DFT results

When diffusion of the Ni self-interstitial along the Σ5 (210)[001] symmetric tilt grain boundary in fluorite NiSi2 is calculated with RPBE (remark: not checked against measurements; a path might leave an antisite behind), the migration energy barrier in the [001] direction is 1.67 eV, the migration energy barrier in the [1-20] direction is 1.67 eV, the lowest-direction migration energy relative to bulk is 0.27 eV and the migration barrier in the easiest direction minus the bulk's, plus the segregation energy is -2.03 eV.
When Mo-Si divacancy in Mo5Si3 (I4/mcm) is calculated with r²SCAN (remark: this method missed its lab check on diffusion in compounds; a lower path may exist), the migration barrier perpendicular to the c axis is 2.98 eV, the Ea for diffusion in the a–b plane, formation energy included, stoichiometric material at 300 °C is 5.64 eV, the activation energy for basal migration, measured from the lowest-lying metastable configuration on the path is 2.03 eV, the migration energy along the c axis is 2.02 eV and the Ea of diffusion along [001], formation energy included, stoichiometric material at 300 °C is 4.67 eV.
We ran RPBE on the V adatom on (0001)-oriented C40 VSi2 with a mixed Si/V outermost layer (bulk-truncated surface) (remark: the same calculation in r2SCAN missed its lab check on pure metals' adatoms; its lowest form is V on Si's site plus Si adatom; a lower path may exist; uses lower magnetic states in which it wasn't relaxed; this ideal face wouldn't be stable in equilibrium; the path runs obliquely to this direction) and found that its activation energy for migration along the slower of two orthogonal surface axes is 2.07 eV, its activation energy of diffusion, formation plus migration (along the slower of two perpendicular surface axes, stoichiometric crystal at 300 °C) is 2.95 eV, its migration barrier counted from the lowest metastable state on its path (along the slower of two perpendicular surface axes) is 1.71 eV, its saddle-point energy relative to the unreconstructed defect (along the slower of two perpendicular surface axes) is 0.65 eV, its migration energy along the faster of two perpendicular surface directions is 2.07 eV and its activation energy of diffusion, formation plus migration (along the faster of two perpendicular surface axes, stoichiometric crystal at 300 °C) is 2.95 eV.
We ran RPBE on diffusion of the Si vacancy along the (011) twin boundary in C54 TiSi2 (lattice parameters labelled so that a < b < c) (remark: not checked against measurements) and found that its migration energy barrier in the [100] direction is 0.59 eV, its migration energy barrier in the [01-1] direction is 0.66 eV, its lowest-direction migration energy relative to bulk is 0.19 eV and its migration barrier in the easiest direction minus the bulk's, plus the segregation energy is -0.17 eV.
We ran PBEsol on Pt on Al's site paired with one Al vacancy in Pt2Al3 (P-3m1) (remark: the same calculation in r2SCAN missed its lab check on diffusion in compounds; its lowest form is 2 × Al vacancy plus Pt interstitial) and found that its migration barrier perpendicular to the c axis is 1.19 eV, its Ea for diffusion in the a–b plane, formation energy included, stoichiometric material at 300 °C is 5.34 eV, its activation energy for basal migration, measured from the lowest-lying metastable configuration on the path is 1.07 eV and its saddle-point energy relative to the unreconstructed defect, in the basal plane is 0.96 eV.
When the Ru adatom on Ru/Si-terminated CsCl-type RuSi(211) (ideal cut) is calculated with PBEsol (remark: the same calculation in r2SCAN missed its lab check on pure metals' adatoms; its lowest form is Ru on Si's site plus Si adatom; a lower path may exist; uses lower magnetic states in which it wasn't relaxed; this ideal face wouldn't be stable in equilibrium), the migration energy Em for motion across [01-1] is 1.93 eV, the Q⊥ (E_f + Em) for diffusion perpendicular to [01-1], stoichiometric crystal at 300 °C is 3.88 eV and the saddle-point energy for migration across [01-1] relative to the path's lowest metastable state is 1.69 eV.
When the Sc vacancy on the Al/Sc-terminated (100) surface of L1_2 Al3Sc (bulk-truncated surface, most stable termination) is calculated with r²SCAN (remark: this method missed its lab check on pure metals' adatoms; uses lower magnetic states in which it wasn't relaxed), the saddle-point energy for migration relative to the initial site is 2.43 eV and the Arrhenius activation energy for diffusion (formation + migration), stoichiometric material at 300 °C is 2.99 eV.
When interstitial Al diffusion in Mo2C (Pbcn) (cell edges ordered a < c < b) is calculated with r²SCAN (remark: not checked against measurements), the diffusion barrier along [001] is 1.02 eV, the Em (3D) is 1.66 eV and the solution energy at the highest saddle point, relative to bulk Al is 5.50 eV.